DFT results

compound; case; method; remark; C_Q(²H) [MHz]; quadrupolar asymmetry
amorphous oxide with a metal composition of In:Ga:Zn = 2:3:1; "H atom (neighbours Ga at 1.60 Å (which has 3 O), In at 1.92 Å (5 O); nearest O at 2.41 and 2.51 Å) at an O vacancy holding two H (charge +2; as one H on metal and a hydroxyl; the missing O was bonded to 2 In, 1 Ga and 1 Zn; nearest metals Ga at 1.8 Å, In at 2.2 Å, Zn at 2.5 Å, In at 2.5 Å and In at 3.6 Å)"; HSE06 on r²SCAN geometries; "such values missed their lab check, which had only other elements; a learned potential made the glass"; 0.104; 0.07
amorphous oxide with a metal composition of In:Ga:Zn = 1:1:4; "H atom (neighbours In at 1.77 Å (which has 5 O); nearest O at 2.45 and 2.72 Å) at interstitial H (charge -1; as H on metal; nearest metals In at 1.8 Å, Ga at 2.4 Å, Zn at 2.6 Å, Zn at 2.7 Å and Ga at 3.3 Å)"; r2SCAN; "such values missed their lab check, which had only other elements; a learned potential made the glass; usually not the lowest form at this charge"; 0.050; 0.12
a-In-Zn-O (cation ratio In:Zn = 1:3); "H atom (of a hydroxyl; nearest O at 1.015 and 1.55 Å; its O has Zn at 1.94 Å (which has 4 O), Zn at 1.97 Å (4 O), Zn at 2.09 Å (4 O)) at interstitial H (charge +1; as a hydroxyl; nearest metals Zn at 2.4 Å, Zn at 2.5 Å, Zn at 2.5 Å, Zn at 2.5 Å and In at 2.6 Å)"; r2SCAN; "such values missed their lab check, which had only other elements; a learned potential made the glass"; 0.157; 0.05
amorphous oxide with a metal composition of In:Ga:Zn = 3:1:1; "H atom (neighbours Zn at 1.78 Å (which has 3 O), In at 1.91 Å (4 O); nearest O at 2.67 and 2.74 Å) at an O vacancy holding one H (charge +1; as H on metal; the missing O was bonded to 1 In and 3 Zn; nearest metals In at 2.0 Å, Zn at 2.1 Å, Zn at 2.2 Å, Zn at 2.7 Å and Zn at 3.2 Å)"; r2SCAN; "such values missed their lab check, which had only other elements; a learned potential made the glass"; 0.060; 0.11
amorphous oxide with a metal composition of In:Ga:Zn = 3:1:2; "H atom (of a hydroxyl; nearest O at 0.975 and 2.16 Å; its O has Zn at 1.94 Å (which has 4 O), Zn at 2.11 Å (4 O), In at 2.30 Å (6 O)) at interstitial H (charge +1; as a hydroxyl; nearest metals Zn at 2.3 Å, Zn at 2.5 Å, Zn at 2.5 Å, In at 2.6 Å and In at 2.7 Å)"; LAK on r²SCAN geometries; "such values missed their lab check, which had only other elements; a learned potential made the glass"; 0.265; 0.01
amorphous InGaZnO4; "H atom (neighbours Ga at 1.70 Å (which has 4 O), In at 2.00 Å (4 O); nearest O at 2.57 and 2.75 Å) at an O vacancy holding one H (charge +1; as H on metal; the missing O was bonded to 2 In and 1 Ga; nearest metals Ga at 1.9 Å, In at 2.1 Å, In at 2.7 Å, In at 3.5 Å and In at 3.6 Å)"; HSE06 on r²SCAN geometries; "such values missed their lab check, which had only other elements; a learned potential made the glass"; 0.045; 0.68
amorphous In-Ga-Zn oxide (In:Ga:Zn = 2:1:2); "H atom (of a hydroxyl; nearest O at 0.979 and 1.97 Å; its O has Zn at 1.93 Å (which has 4 O), Zn at 2.07 Å (4 O), In at 2.43 Å (5 O)) at interstitial H (charge +1; as a hydroxyl; nearest metals Zn at 2.4 Å, Zn at 2.5 Å, In at 2.8 Å, Ga at 3.0 Å and In at 3.1 Å)"; LAK on r²SCAN geometries; "such values missed their lab check, which had only other elements; a learned potential made the glass"; 0.255; 0.08
a-Ga-Zn-O (cation ratio Ga:Zn = 1:5); "H atom (neighbours Ga at 1.66 Å (which has 3 O), Zn at 1.71 Å (3 O); nearest O at 2.68 and 2.71 Å) at an O vacancy holding two H (charge 0; as two H on metals; the missing O was bonded to 2 Ga and 1 Zn; nearest metals Ga at 1.7 Å, Zn at 1.9 Å, Ga at 2.9 Å, Zn at 3.4 Å and Zn at 3.6 Å)"; r2SCAN; "such values missed their lab check, which had only other elements; a learned potential made the glass; includes a lasting rearrangement of the glass"; 0.058; 0.61
amorphous oxide with a metal composition of In:Ga:Zn = 2:1:1; "H atom (neighbours Ga at 1.61 Å (which has 3 O), Zn at 1.85 Å (3 O); nearest O at 2.78 and 2.86 Å) at an O vacancy holding one H (charge +1; as H on metal; the missing O was bonded to 1 Ga and 2 Zn; nearest metals Ga at 1.9 Å, Zn at 2.0 Å, Zn at 2.8 Å, Zn at 3.0 Å and Zn at 3.3 Å)"; HSE06 on r²SCAN geometries; "such values missed their lab check, which had only other elements; a learned potential made the glass"; 0.075; 0.24
amorphous In-Ga-Zn oxide (In:Ga:Zn = 5:1:3); "H atom (of a hydroxyl; nearest O at 0.978 and 2.00 Å; its O has In at 2.18 Å (which has 6 O), Zn at 2.20 Å (6 O), In at 2.25 Å (6 O)) at interstitial H (charge +1; as a hydroxyl; nearest metals In at 2.6 Å, Zn at 2.6 Å, In at 2.6 Å, In at 2.6 Å and In at 2.7 Å)"; r2SCAN; "such values missed their lab check, which had only other elements; a learned potential made the glass"; 0.253; 0.04
amorphous In-Ga-Zn oxide (In:Ga:Zn = 1:3:6); "H atom (of a hydroxyl; nearest O at 0.974 and 1.85 Å; its O has Zn at 1.96 Å (which has 4 O), Zn at 1.96 Å (5 O)) at interstitial H (charge -1; as a hydroxyl; nearest metals Zn at 2.4 Å, Zn at 2.4 Å, Zn at 2.6 Å, Zn at 2.7 Å and In at 2.7 Å)"; LAK on r²SCAN geometries; "such values missed their lab check, which had only other elements; a learned potential made the glass; it may ionize in a larger cell; metals trap two of the electrons, and in HSE06 such forms are almost never as stable as charge +1"; 0.261; 0.05
amorphous oxide with a metal composition of In:Ga:Zn = 2:2:1; "H atom (of a hydroxyl; nearest O at 0.969 and 2.12 Å; its O has Zn at 2.07 Å (which has 4 O), In at 2.22 Å (5 O), In at 2.32 Å (6 O)) at interstitial H (charge -1; as a hydroxyl; nearest metals Zn at 2.4 Å, Zn at 2.5 Å, In at 2.8 Å, In at 2.9 Å and In at 2.9 Å)"; HSE06 on r²SCAN geometries; "such values missed their lab check, which had only other elements; a learned potential made the glass; metals trap two of the electrons, and in HSE06 such forms are almost never as stable as charge +1; includes a lasting rearrangement of the glass"; 0.288; 0.05
amorphous oxide with a metal composition of In:Ga:Zn = 1:2:1; "H atom (of a hydroxyl; nearest O at 0.977 and 2.11 Å; its O has Ga at 1.87 Å (which has 4 O), In at 2.21 Å (6 O), Zn at 2.30 Å (5 O)) at interstitial H (charge +1; as a hydroxyl; nearest metals Ga at 2.4 Å, Zn at 2.7 Å, In at 2.7 Å, Ga at 2.8 Å and In at 3.0 Å)"; r2SCAN; "such values missed their lab check, which had only other elements; a learned potential made the glass"; 0.261; 0.06
a-In-Ga-O (cation ratio In:Ga = 1:1); "H atom (of a hydroxyl; nearest O at 0.976 and 2.07 Å; its O has In at 2.24 Å (which has 6 O), In at 2.28 Å (5 O), In at 2.29 Å (6 O)) at interstitial H (charge -1; as a hydroxyl; nearest metals In at 2.6 Å, In at 2.7 Å, Ga at 2.8 Å, In at 2.8 Å and In at 3.0 Å)"; r2SCAN; "such values missed their lab check, which had only other elements; a learned potential made the glass; the structure isn't a minimum in HSE06; metals trap two of the electrons, and in HSE06 such forms are almost never as stable as charge +1; includes a lasting rearrangement of the glass"; 0.266; 0.03
amorphous oxide with a metal composition of In:Ga:Zn = 5:1:6; "H atom (neighbours Zn at 1.65 Å (which has 4 O), In at 1.89 Å (5 O); nearest O at 2.55 and 2.68 Å) at an O vacancy holding two H (charge +2; as one H on metal and a hydroxyl; the missing O was bonded to 1 In and 3 Zn; nearest metals Zn at 1.8 Å, In at 2.0 Å, Zn at 2.4 Å, Zn at 2.4 Å and In at 3.6 Å)"; r2SCAN; "such values missed their lab check, which had only other elements; a learned potential made the glass; includes a lasting rearrangement of the glass"; 0.055; 0.58
a-In-Zn-O (cation ratio In:Zn = 1:2); "H atom (of a hydroxyl; nearest O at 1.030 and 1.49 Å; its O has Zn at 1.95 Å (which has 4 O), Zn at 1.99 Å (4 O), Zn at 2.04 Å (4 O)) at interstitial H (charge +1; as a hydroxyl; nearest metals Zn at 2.4 Å, Zn at 2.6 Å, Zn at 2.6 Å, Zn at 2.6 Å and Zn at 2.7 Å)"; HSE06 on r²SCAN geometries; "such values missed their lab check, which had only other elements; a learned potential made the glass; the structure isn't a minimum in HSE06"; 0.133; 0.03